- monoclinic N₆Zn (C2, no. 5): DFT-r2SCAN (remark: without LO-TO splitting) top zone-centre optical mode 2233 cm^-1
- hexagonal CdO₃Zn₂ (P6₃mc, no. 186): DFT-PBEsol wavenumber of the lowest-lying optical phonon at the Brillouin zone centre (negative if imaginary) 28.13 cm^-1
- TlGaSSe (C2/m), +1.5% uniaxial strain along [100]: rVV10 wavenumber of the lowest-lying optical phonon at the Brillouin zone centre (negative if imaginary) 30.56 cm^-1
- orthorhombic SSeSi (Cmmm, no. 65), at 2 GPa: rev-vdW-DF2 (remark: doubtful) directionally averaged lattice thermal conductivity κL at room temperature 8.441 W/m·K, orientation-averaged phonon thermal conductivity at room temperature for isotopically pure material 8.854 W/m·K
- hexagonal Cu₃Ge₂SiTi₃ (P6̄2m, no. 189): DFT-r2SCAN density of states N(E) averaged over approximately EF ± 0.2 eV 0.730 states/eV per atom
- Ta4W2Ti3 (P-3m1): DFT-HSE06 (remark: doubtful: it includes the strain energy of another functional's geometry) formation energy 0.01 eV/atom
- tetragonal Cu₅Ta (P4/mmm, no. 123): DFT (LDA) density of states N(E) averaged over approximately EF ± 0.2 eV 0.492 states/eV per atom
- orthorhombic sulphur dioxide (Ama2, no. 40): DFT-PBEsol formation energy -0.98 eV/atom
- trigonal CuGa₂Pd₂Sc (P3̄m1, no. 164): DFT-PBEsol density of states N(E) averaged over approximately EF ± 0.2 eV 0.435 states/eV per atom, GH 20.57 GPa, Hill-averaged Young's modulus 58.56 GPa, stiffness matrix element C11 229.5 GPa, stiffness matrix element C12 130.4 GPa, stiffness matrix element C13 89.41 GPa
- orthorhombic ordered Ta₃Te₁.₅S₀.₅ (Amm2, no. 38), -3% uniaxial strain along [010], other dimensions held: r2SCAN+D3(BJ) (remark: without LO-TO splitting) top zone-centre optical mode 302 cm^-1
- hexagonal CGeNbTi (P6₃mc, no. 186): r2SCAN+SOC density of states N(E) averaged over approximately EF ± 0.2 eV 0.504 states/eV per atom
- trigonal Se₃TeWZr (P3m1, no. 156), at 4 GPa: optB88-vdW mean atomic volume 22.7 Å^3/atom
- orthorhombic MoPt₂ (Immm, no. 71), -1.6% biaxial strain in the (100) plane: HISS density of states N(E) averaged over approximately EF ± 0.2 eV 0.443 states/eV per atom, average vF 6.955 10⁵ m/s, ΔE vs. the undeformed cell 15.17 meV per atom, average of the two in-plane principal stresses (tension taken as positive) -10.41 GPa
- tetragonal CCrFe₂Ga (P4/mmm, no. 123): DFT-HSE06 (remark: doubtful) mean atomic volume 12.5 Å^3/atom
- orthorhombic LuN₃Y₂ (Imm2, no. 44): DFT-PBEsol calculated min. direct gap 2.058 eV
- zinc-blende BeSe (F-43m), +4.5% shear strain between [001] and [110]: HLE16 calculated min. direct gap 4.741 eV [lab value: unstrained BeSe (zincblende, F-43m): smallest direct gap = 5.5 eV (direct gap at zone centre)]